Within LAK + Boltzmann transport with a constant relaxation time, SnP (I4mm) (r2SCAN structure) (remark: the same calculation in r2SCAN missed its lab check on Hall coefficients for a constant mean free path; so anisotropic that a polycrystal's value can lie far from the mean) is found to have an ordinary weak-field Hall coefficient at 295 K (negative if electron-like) (field along a) of -3.21 ×10⁻¹⁰ m³/C, an ordinary weak-field Hall coefficient at 295 K (negative if electron-like) (field along c) of -2.33 ×10⁻¹⁰ m³/C and an ordinary weak-field Hall coefficient at 295 K (negative if electron-like) (averaged over directions) of -2.91 ×10⁻¹⁰ m³/C. Within r²SCAN, a substitutional Pt dopant in bcc Mo (remark: the same calculation in PBEsol missed its lab check) is found to have a relaxation volume of -0.4 Å³, a slope of the formation energy with tensile biaxial strain in the (110) plane of 8 meV/% and a slope of the formation energy with tensile strain under uniaxial stress along [100] of 4 meV/%. Within rev-vdW-DF2//r2SCAN+rVV10, the reaction O-H* + HfCp(NMe2)3 → O-Hf(C5H5)(NMe2)2* + HNMe2 (HfCp(NMe2)3 = (cyclopentadienyl)tris(dimethylamido)hafnium) at a full inhibitor layer of 2,2,6,6-tetramethyl-3,5-heptanedione (enol) (bound by Hthd + OH* → C11H19O2* + H2O; 1.4 per nm²) on a-SiO2 with an OH site density of 4.1 sites/nm² (1.45 nm² cell) (remark: not checked against measurements; one patch of a glass that a learned potential made; the reference layer relaxed to a lower form; the slab has a lower form) is found to have a transition-state energy (relative to the separated reactants) of 0.59 eV, an activation barrier (from the adsorbed state) of 1.38 eV, a shift of the transition-state energy by the inhibitor (inhibited less uninhibited surface, each at its best site) of 2.05 eV, a reaction energy (from the separated reactants to the adsorbed products) of 0.38 eV and a reaction energy (from the separated reactants to the separated products) of -0.05 eV. Within scalar-relativistic r2SCAN, an isolated system of one neutral cadmium atom and one neutral thallium atom (lowest electronic state found) is found to have a highest occupied orbital energy (1.5 Å apart) of -4.79 eV, a highest occupied orbital energy (1.6 Å apart) of -4.48 eV, a highest occupied orbital energy (1.8 Å apart) of -4.12 eV, a highest occupied orbital energy (2 Å apart) of -3.88 eV, a highest occupied orbital energy (2.2 Å apart) of -3.68 eV and a highest occupied orbital energy (2.4 Å apart) of -3.51 eV. An ordered monolayer of the carboxylic acid C12H24O2 (R-COOH → RCOO* + ½ H2, R = undecyl) on bare W(110) (4.72 molecules per nm², 1 per cell) was studied in optB88-vdW on rev-vdW-DF2 geometries (remark: this kind of calculation missed its lab check; such changes were mostly too negative; noisy by about 0.05 eV), where its change in work function on coating equals -2.11 eV. Within HSE06 on r2SCAN geometries, a Zn atom (neighbours O at 1.98, 2.02, 2.07, 2.09 and 2.26 Å; nearest metal Zn at 2.87 Å; 4.93 Å from the defect) at an O vacancy (charge +1; the missing O was bonded to 1 In and 2 Ga; nearest metals In at 1.4 Å, Ga at 1.8 Å, Ga at 3.2 Å, Ga at 3.3 Å and Ga at 3.4 Å) in amorphous indium gallium zinc oxide with an atomic ratio of In:Ga:Zn = 1:4:1 (remark: not checked against measurements; a learned potential made the glass; the isotropic part lacks core polarization; this form is never the stable one in HSE06) is found to have an isotropic ⁶⁷Zn hyperfine coupling of 10.7 MHz, a principal ⁶⁷Zn hyperfine value (smallest in size) of 10.1 MHz, a principal ⁶⁷Zn hyperfine value (middle in size) of 10.2 MHz and a principal ⁶⁷Zn hyperfine value (largest in size) of 12.0 MHz. an isolated pair of neutral Cr and Pb atoms (lowest electronic state found, head-on collision, by centre-of-mass energy) was studied in scalar-relativistic LDA (remark: not checked against measurements; lacks spin-orbit coupling, which matters here), where its distance of closest approach (at 1 eV) equals 1.974 Å, its distance of closest approach (at 3 eV) equals 1.864 Å, its distance of closest approach (at 10 eV) equals 1.668 Å, its distance of closest approach (at 30 eV) equals 1.437 Å and its distance of closest approach (at 100 eV) equals 1.152 Å. Within HISS, a N dopant on an O site in monoclinic HfO2 (No. 14) (on the O site with 3 Hf neighbours at a mean 2.08 Å, net spin 0 μB at charge +5 and 1 μB at charge +4) (remark: it has rearranged away from the named sites; an unsure charge correction; such values missed their lab check) is found to have a relaxation energy (charge +5, from the geometry of charge +4) of 1.53 eV, a Huang Rhys factor (charge +5, from the geometry of charge +4) of 38, an effective phonon energy (charge +5, along the +5/+4 configuration coordinate) of 36 meV, a relaxation energy (charge +4, from the geometry of charge +5) of 1.59 eV, a Huang Rhys factor (charge +4, from the geometry of charge +5) of 38 and an effective phonon energy (charge +4, along the +5/+4 configuration coordinate) of 38 meV. substitutional Zr at the Ni site 0.2 Å below the Al/Ni-terminated NiAl(110) surface was studied in rev-vdW-DF2, where its height of Zr above the clean surface's top atoms equals 0.55 Å, its displacement of Zr from the lattice site equals 0.75 Å, its distance from Zr to the nearest Al equals 2.71 Å, its distance from Zr to the nearest Ni equals 2.96 Å, its Bader charge of Zr equals 0.68 e and its largest displacement of a host atom equals 0.20 Å. Tricarbonyl(trimethylenemethane)ruthenium adsorbed on a full inhibitor layer of 3-hexyne (bound by hexyne → C6H9* + ½ H2; 3.2 per nm²) on pristine Ru(0001) (1.57 nm² cell, gas at 10 Pa) was studied in transition-state theory on rev-vdW-DF2//r2SCAN+rVV10 (remark: not checked against measurements; with estimated vibrations), where its log10 of the equilibrium fractional coverage by the intact molecule, ignoring reactions (250 °C) equals -11.2. A Sn dopant on a Se site in As2Se3 (No. 12) (on the 4i site with 3 As neighbours at a mean 2.64 Å) was studied in HSE (remark: a further charge may be stable; this method missed its lab check), where its highest stable charge equals 0.00 e and its lowest stable charge equals -2 e. An O atom (bonded to 3 In and 1 Zn at 1.95 to 2.23 Å) in amorphous indium gallium zinc oxide with an atomic ratio of In:Ga:Zn = 5:1:3 (defect-free, quenched sample 2) was studied in LAK on r2SCAN geometries (remark: such values missed their lab check; a learned potential made the glass), where its quadrupole coupling C_Q of ¹⁷O equals 1.92 MHz. AbC CbA-stacked bilayer PtSe2 with antiparallel layer orientation (under a vertical pressure of 4 GPa, sites lettered from the bottom, anions in capitals) was studied in rev-vdW-DF2 (remark: not checked against measurements; sensitive to the choice of valence shells), where its energy (enthalpy) relative to AbC AcB stacking equals 384.51 meV per unit cell and its interlayer spacing between the facing atomic planes equals 3.297 Å. The reaction BuSH → SBu* + H* (by S-H scission; BuSH = butanethiol) on hydroxylated monoclinic ZrO2(-111), with 4.5 bridging OH per nm² (1.33 nm² cell) was studied in HSE06-D3(BJ)//r2SCAN+rVV10 (remark: not checked against measurements), where its reaction energy (from the separated reactants to the adsorbed products, with the surface annealed) equals -1.59 eV. Within r2SCAN+rVV10, the reaction N-H* + N-Hf(NH2)3* → (N)2Hf(NH2)2* + NH3 (condensation; following N-H* + HfCl4 → N-HfCl3* + HCl and then N-HfCl3* + NH3 → N-HfCl2(NH2)* + HCl and then N-HfCl2(NH2)* + NH3 → N-HfCl(NH2)2* + HCl and then N-HfCl(NH2)2* + NH3 → N-Hf(NH2)3* + HCl; the grafted Hf is bonded to one N and two NH2 of the surface) on β-Si3N4(0001) terminated with 6.0 NH2 and 6.0 NH groups per nm² (1.50 nm² cell) (remark: not checked against measurements) is found to have a reaction energy (to the separated products) of 0.00 eV, a reaction energy (to the separated products, at the best site found) of -0.05 eV, a reaction energy (to the adsorbed products, before desorption) of -0.39 eV and a desorption energy of the gaseous product of 0.39 eV. Within r2SCAN+rVV10//rev-vdW-DF2, gaseous ZrC8H24N4 in the saturated vapor over solid Zr2(NMe2)8 (molecular crystal, space group C2/c, 2 formula units per primitive cell, hypothetical packing copied from the Hf analogue) (remark: the same calculation in rev-vdW-DF2 missed its lab check on differences between like compounds; melting and decomposition are ignored; a very soft mode may overstate the entropy and pressure) is found to have a mole fraction (at the temperature where the vapor pressure is 1 Torr) of 1. an isolated pair of neutral Bi atoms (lowest electronic state found, relative to the separate atoms) was studied in scalar-relativistic LDA (remark: not checked against measurements), where its interaction energy (0.45 Å apart) equals 8743.5 eV, its interaction energy (0.5 Å apart) equals 6166.5 eV, its interaction energy (0.6 Å apart) equals 3336.7 eV, its interaction energy (0.7 Å apart) equals 1938.2 eV, its interaction energy (0.8 Å apart) equals 1172.2 eV and its interaction energy (0.9 Å apart) equals 729.1 eV. HF2⁻-induced Si–H bond rupture in Si(SiH3)2(OH)-H (a molecular model of silicon) in aqueous media (3 further explicit waters, etchant at 1 mol/L, associative path) was studied in DLPNO-CCSD(T)/CBS//B3LYP-D4 plus ωB97M-V/SMD solvation (remark: this method missed its lab check; the change with temperature is unreliable), where its log10 of the Eyring rate per bond in s⁻¹ (80 °C, 1 mol/L of etchant) equals 2.6. Within PBEsol on HSE06 geometries, Os in an interstitial position in diamond cubic Si (No. 227) (charge -1, spin 1/2, about D2d symmetry, nucleus: Os with 10 Si at 2.46 to 2.71 Å, part of the defect and with the most spin) (remark: transition-metal guests' couplings missed their lab check; the orbital term is left out, and may be large; the isotropic part lacks core polarization) is found to have an axial ¹⁸⁹Os hyperfine coupling b (A∥ = a + 2b) of -20.6 MHz. an isolated system of one neutral osmium atom and one neutral gold atom (lowest electronic state found, head-on collision, by centre-of-mass energy) was studied in scalar-relativistic MP2 (remark: not checked against measurements; lacks spin-orbit coupling, which matters here), where its distance of closest approach (at 10 eV) equals 1.725 Å, its distance of closest approach (at 30 eV) equals 1.511 Å and its distance of closest approach (at 100 eV) equals 1.251 Å. Within rev-vdW-DF2, Al(N(CH3)2)3Cl adsorbed on the Al/Sc-terminated Al3Sc(111) surface is found to have a shortest bond from adsorbate N to surface Al of 2.11 Å, a Al-N bond length within the adsorbate of 1.93 Å, a C-N bond length within the adsorbate of 1.49 Å and a Al-Cl bond length within the adsorbate of 2.15 Å. Within ωB97X-D3(BJ), gaseous MoCpF (name: (cyclopentadienyl)fluoromolybdenum) is found to have a shortest Mo-C distance (center to ligand) of 2.170 Å, a longest Mo-C distance (center to ligand) of 2.311 Å, a Mo-F distance of 1.895 Å and a Cp-Mo-F angle of 174 degrees. an O vacancy near the interface of amorphous Al2O3 on amorphous SiO2 (1.2 Å into the amorphous Al2O3 from interface 1, at a site bonded to 3 Al) was studied in r²SCAN (remark: one site in one model; a metastable level in HSE06; a nearby site is lower; a lower state of another sort isn't counted; includes a wider rearrangement of the stack; a lower structure may be missing; the same calculation in HSE06 missed its lab check), where its transition level above valence band of amorphous Al2O3 (+2/+1) equals 3.00 eV. GaN (No. 186) (wurtzite structure, under a constant hydrostatic tension of 2 GPa, in tension along [2-1-10], other stresses relaxed, stress and strain counted from the hydrostatic state) was studied in r²SCAN, where its distance between the Ga-N neighbours that the load stretches most (at 0% tensile strain) equals 1.955 Å, its distance between the Ga-N neighbours that the load stretches most (at 1% tensile strain) equals 1.961 Å, its distance between the Ga-N neighbours that the load stretches most (at 2.5% tensile strain) equals 1.971 Å, its distance between the Ga-N neighbours that the load stretches most (at 5% tensile strain) equals 1.988 Å, its distance between the Ga-N neighbours that the load stretches most (at 7.5% tensile strain) equals 2.007 Å and its distance between the Ga-N neighbours that the load stretches most (at 10% tensile strain) equals 2.028 Å. the La vacancy on Al/La-terminated C15 Al2La(111) (top atoms shifted to the lowest form found in the cut's own cell) was studied in GGA-PBEsol (remark: not checked against measurements; a lower form of the defect may exist), where its effective formation energy (against the bulk, stoichiometric crystal at 300 °C) equals 1.62 eV. F-substituted, OH-terminated amorphous InGaZnO4 (rearranged, 0.9 OH nm⁻² replaced) (1.16 nm² cell) was studied in HSE06//r2SCAN+rVV10 (remark: one patch of a glass that a learned potential made), where its highest occupied level of the slab's upper half (relative to vacuum) equals -7.29 eV and its lowest unoccupied level of the slab's upper half (relative to vacuum) equals -3.98 eV. The reaction BH3(g) → BH2* + H* (dissociative adsorption) at the two atoms of one dimer (bare Si and bare Si) on clean, fully strained Si0.25Ge0.75(001)-2×1, lattice-matched in plane to Si (strain −3.0%) (2.36 nm² cell) was studied in r2SCAN+rVV10 (remark: one random arrangement of the alloy), where its zero-point correction to the activation barrier (from the adsorbed state) equals -0.05 eV, its zero-point correction to the transition-state energy (relative to the separated reactants) equals 0.05 eV, its zero-point correction to the adsorption energy before reaction equals 0.10 eV and its zero-point correction to the reaction energy (from the separated reactants to the product) equals 0.07 eV. Within DFT-LDA, rutile-phase TiO2 doped substitutionally with 1 Al in place of Ti and interstitially with 1 H per 8 formula units (lowest arrangement found, (001) film at 0% biaxial strain, space group P1, the ideal rutile cell's axes a ≤ b, single domain at 0 K and fixed strain) (remark: the same calculation in r2SCAN+rVV10 missed its lab check; undoped rutile TiO2 comes out much too soft) is found to have a lowest principal static permittivity of 73.0, a middle principal static permittivity of 122 and a highest principal static permittivity of 159. gaseous Sn(NMe2)2 (name: bis(dimethylamido)tin) was studied in ωB97M-V//ωB97X-D3(BJ), where its change in the cation's energy on relaxing from the neutral's geometry equals -0.39 eV and its change in the anion's energy on relaxing from the neutral's geometry equals -0.28 eV. Within LAK on r2SCAN geometries, an O atom (bonded to 1 In, 1 Ga and 1 Zn; 3.92 Å from the defect) at interstitial H (charge +1; as a hydroxyl; nearest metals Zn at 2.5 Å, In at 2.5 Å, In at 2.6 Å, Ga at 2.7 Å and In at 3.1 Å) in amorphous indium gallium zinc oxide with an atomic ratio of In:Ga:Zn = 2:1:1 (remark: such values missed their lab check; a learned potential made the glass) is found to have a quadrupole coupling C_Q of ¹⁷O of 5.32 MHz. Within r2SCAN+rVV10, the reaction Al-O + NH3 → Al-NH2 + H-O of one molecule with one Al-O bond in glassy Zr2Al2O7 (at one 1.83 Å bond picked for a low transition state, with the attacked Al bonded to 5 O, and the leaving O to 2 Al and 1 Zr at angles of 111° and 127° to the bond) (remark: a learned potential made the glass; other bonds change too; the attacked bond doesn't fully break) is found to have a zero-point correction to the transition-state energy (relative to the free gas and the empty glass) of 0.01 eV and a zero-point correction to the reaction energy (from the free gas and the empty glass) of 0.13 eV. Within PBEsol + transition-state theory with r2SCAN vibrations, Al–vacancy pair on the Nb sublattice in Al3Nb (No. 139) (D022 structure) (remark: the same calculation in r2SCAN missed its lab check on diffusion in compounds) is found to have a log10 of the defect's own diffusion coefficient in cm²/s at 300 °C (along c) of -47.7.